Calculated properties

the protolysis of Al(N(CH₃)₂)3 by PH₃ in the gas phase, giving Al(N(CH₃)₂)2(PH₂) and HN(CH₃)₂ was studied in ωB97X-D3(BJ), where its new Al–P bond length in the first product equals 2.32 Å, its Mayer bond order between the newly bonded Al and P atoms in the first product equals 1.08, its Hirshfeld stockholder charge on the first product's aluminum atom equals 0.50 e, its H-N bond length in the second product (bond formed by the reaction) equals 1.01 Å and its second-product Mayer bond order for the newly created H–N bond equals 0.98.

Within rev-vdW-DF2, F_ad on the (100) face of Cu (6 F adatoms per cell (10.2 nm⁻²), the most weakly bound one in its preferred site while the rest remain adsorbed) is found to have a F z-coordinate relative to the top atoms of the clean slab (positive towards vacuum) of 1.28 Å, a shortest F–Cu distance of 2.05 Å, a r(F···F) to the closest other F in the layer of 2.86 Å and a net Bader charge of F of -0.66 e.